{"formula": "Si(110) covered by a monolayer of hydrogen (one atom bound to each uppermost Si)", "case": "reaction B2H6 → B2H5* + H* (opening one of the surface's Si-Si bonds), 1.25 nm² surface unit cell, gas-phase pressure of 10 Pa", "xc": "transition-state theory on r2SCAN+rVV10", "remark": "this method missed its lab check on sticking probabilities; with estimated vibrations", "log10 of the pre-exponential factor for the reaction from the adsorbed state in s⁻¹ at 250 °C": 11.6, "log10 k_fwd (k_fwd in s⁻¹, adsorbed reactant) at 250 °C": -14.5}
{"formula": "CHCCHC* on Ru(10-15)", "xc": "r2SCAN+rVV10//rev-vdW-DF2", "remark": "the same calculation in rev-vdW-DF2 missed its lab check", "reaction energy of formation from gaseous CH4 and gaseous H2 [eV]": 4.01}
{"formula": "quartz (silica)", "sg": "P3221, No. 154", "case": "B on the Si site neighboring Cu in an interstitial position (B_Si–Cu_i), charge +1, spin 1/2, about C1 symmetry, nucleus: O with 1 B at 1.59 Å, 1 Si at 1.65 Å and 1 Cu at 1.84 Å, 1.84 Å from the atom with the most spin", "xc": "r2SCAN on HSE06 geometries", "e²qQ/h for ¹⁷O [MHz]": 5.94, "integrated spin magnetization in the atom's Voronoi volume [electrons]": 0.110}
{"formula": "freestanding (100)-oriented Hf0.5Zr0.5O2 thin film 6 cation layers thick, cut from the ferroelectric orthorhombic Pca2_1 phase", "case": "c-axis polarization, alternating hafnium and zirconium planes, H2O uptake of 3 per 26 Å² per side", "xc": "HSE06 on r2SCAN+rVV10 geometries", "remark": "not checked against measurements; some molecules are loosely bound and turn easily; sensitive to the arrangement of H; the k-mesh can miss a band edge", "EA (bulk band edge, positive polar face) [eV]": 0.38, "bulk-based EA of the negatively polarized surface [eV]": 1.71}
{"formula": "low-density amorphous InGaZnO4 (5.53 g/cm³)", "case": "O atom (bonded to 1 In, 2 Ga and 1 Zn; 3.62 Å from the defect) at interstitial H (charge +1; as a hydroxyl; nearest metals In at 2.6 Å, Ga at 2.6 Å, In at 3.0 Å, Ga at 3.0 Å and Zn at 3.5 Å)", "xc": "r2SCAN", "remark": "such values missed their lab check; a learned potential made the glass; includes a lasting rearrangement of the glass", "¹⁷O quadrupole coupling C_Q (eQV_zz/h) [MHz]": -3.40, "EFG tensor asymmetry": 0.68}
{"formula": "In + Os system (two neutral atoms in free space)", "case": "lowest-energy state found, zero impact parameter, as a function of c.m. collision energy", "xc": "scalar-relativistic Hartree-Fock", "remark": "not checked against measurements; lacks spin-orbit coupling, which matters here", "classical turning point at 1 eV [Å]": 2.244, "classical turning point at 3 eV [Å]": 2.090, "classical turning point at 10 eV [Å]": 1.826, "classical turning point at 30 eV [Å]": 1.558, "classical turning point at 100 eV [Å]": 1.252}
{"formula": "ZrO2:(Sr,W) in the polar Pca2₁ phase, on 3.12% and 3.12% of cation sites respectively", "case": "unstressed, one Zr30SrWO64 special quasi-random structure, single-domain, long axis labelled 1, positive 3 along the polarization relative to the fluorite parent phase", "xc": "PBEsol", "remark": "not checked against measurements", "C11 [GPa]": 326, "C22 [GPa]": 358, "C33 [GPa]": 343, "C23 [GPa]": 121, "C13 [GPa]": 100, "C12 [GPa]": 131}
{"formula": "amorphous In-Ga oxide (In:Ga = 1:2)", "case": "Ga atom (bonded to 4 O; 2.10 Å from the defect) at an O vacancy (charge +2; the missing O was bonded to 4 Ga; nearest metals Ga at 2.1 Å, Ga at 2.1 Å, Ga at 2.1 Å, Ga at 2.2 Å and Ga at 3.3 Å)", "xc": "LAK on r2SCAN geometries", "remark": "such values missed their lab check; a learned potential made the glass; the sign means little, as η is near 1", "quadrupole interaction constant C_Q of the ⁷¹Ga nucleus [MHz]": 37.8}